Computed values

An O atom (neighbours Ga at 1.96 Å (which has 4 O), Zn at 2.04 Å (4 O), Zn at 2.05 Å (4 O), In at 2.12 Å (5 O); 2.32 Å from the defect) at an O vacancy (charge +2; the missing O was bonded to 2 In and 1 Zn; nearest metals Zn at 2.0 Å, In at 2.5 Å, In at 2.6 Å, Zn at 2.8 Å and Zn at 3.0 Å) in amorphous InGaZnO$_{4}$ quenched at 270 K/ps (spectral broadening 1 eV, measured ZnO peak used as the energy calibration standard) was studied in r2SCAN with a full core hole (remark: such values missed their lab check; a learned potential made the glass; includes a lasting rearrangement of the glass), where its oxygen K-edge photoabsorption onset (defined by σ reaching 0.25 Mb) equals 532.45 eV, its centre of gravity of the oxygen K-edge X-ray absorption spectrum over 528–548 eV equals 538.10 eV and its photon energy hν of the single maximum in the O K-edge photoabsorption cross-section equals 537.4 eV.